Simulation summary

| Crystal | Symmetry | System | Theory | Remark | Result |
|---|---|---|---|---|---|
| CoBaSi | P4/nmm | - | r2SCAN | - | cell volume per atom 25.9 A^3/atom |
| AlB2 | P6/mmm | - | WC | - | DOS near E_F (about ±0.4 eV) 0.124 states/eV per atom |
| CsO | Cmce | - | r²SCAN+D4 | - | calculated minimum direct energy gap 2.316 eV |
| CeCs2Cl6(111) slab | Fm-3m | 12.2 Å thick film | r²SCAN+D4 | - | ionization potential 7.32 eV |
| Zr2PdAl3 | P63/mmc | - | PBEsol | - | E_f -0.71 eV atom⁻¹ |
| Sn2CuPd5 | Pbam | neutral Va(Pd) defect (site 1 of 3), 32-atom supercell, elemental reference states | r²SCAN+D3(BJ)-ATM | - | energy of formation 1.27 eV |
| AgNCO | P21/m | S(O) defect, sublattice concentration 1/8 | LDA | doubtful: it includes the strain energy of another functional's geometry | substitution energy E_sub 0.97 eV |
| ZrCaP(100) slab | P4/nmm | 18.5 Å thick film | MGGAC | - | work function 3.62 eV |
| NaRbSe(100) slab | P4/nmm | 12.0 Å thick film | HSEsol | - | electron affinity χ 1.83 eV |
| Ag2MnCr2S6 | C2/m | - | PBEsol+SOC | - | maximum spin magnetic moment on a single atom 3.033 μB; largest orbital moment magnitude on any atom 0.025 μB |
| chalcopyrite CdGeP2 | I-42d | Ca substituting for Cd, 1 in 8 | r2SCAN | - | substitution energy E_sub -1.08 eV |
| Pb2Tl2Se3(110) slab | C2/m | 8.2 Å thick film | PBEsol | - | electron affinity χ 3.63 eV |
| Ga3InBP5 | R3m | - | r2SCAN | - | calculated minimum direct energy gap 0.400 eV |
| FeRhCo2 | I-4m2 | (100) surface, 5.4 Å film | HSE06 | - | calculated band-gap energy 0.00 eV |
| EuIn2 | Imma | - | PBEsol | - | DOS near E_F (about ±0.4 eV) 2.120 states/eV per atom; spin polarization P close to the Fermi level 82.25 %; maximum spin magnetic moment on a single atom 6.929 μB |
| Al4GaPAs4(100) slab | Imm2 | 8.0 Å thick film | r²SCAN+D3(BJ) | doubtful: it includes the strain energy of another functional's geometry | surface energy σ 1.00 J m⁻² |
| PtCo3Pd4Fe | Cm | - | MACE-MPA-0 (machine-learned potential) | - | Voigt–Reuss–Hill shear modulus 78.74 GPa; aggregate Young's modulus Y (VRH) 206.5 GPa; ω_max(Γ) of the simulation cell 212.2 cm^-1; ΔE_mix vs. C2/m FePd4Pt4 and C2/m FePd4Co4 -5.882 meV/atom; Voigt-Reuss-Hill Poisson ratio ν_VRH 0.311; longitudinal sound velocity v_l (polycrystalline) 5.032 km/s |
| Bi2InSr | P4/mmm | neutral In(i) defect, 32 atoms/cell | r2SCAN | - | DOS near E_F (about ±0.4 eV) 0.432 states/eV per atom |
| V6BC3 | C2/m | - | MACE-MPA-0 (machine-learned potential) | - | E_f -0.46 eV atom⁻¹ |
| ZrVSe4 | P2/m | - | rVV10 | - | a-axis length 6.088 Å; unit-cell edge length b 3.640 Å; length of lattice vector c 6.319 Å; calculated density 5.432 g/cc; average nearest-neighbor distance 2.597 Å; β (conventional cell) 90.06 degrees |
| Mg3CdZn2O6 | P-4m2 | Cu substituting for Mg (site 2 of 2), 1 in 12 | HISS | - | calculated largest energy gap near the Fermi level 3.370 eV; calculated ε(lowest unoccupied) − ε(highest occupied) 3.370 eV; net μ_spin per cell 1 μB; maximum spin magnetic moment on a single atom 0.814 μB |
| Ti2Sr2AsSbOF2(100) slab | I4mm | 8.1 Å thick film | HISS+SOC | doubtful: this k-mesh is coarse for a metal | electron affinity χ 2.34 eV |
| InAgAu2Y3Mg2 | Cm | - | OFR2 | - | DOS near E_F (about ±0.4 eV) 0.661 states/eV per atom |
| Sn4CuAuNi2 | P-3m1 | - | HSE03 | - | DOS near E_F (about ±0.4 eV) 0.347 states/eV per atom |